crystal & symmetry & theory & atomic volume [A^3/atom] \\
\hline
HfSTe & F-43m & SevenNet-0 (machine-learned potential) & 28.5 \\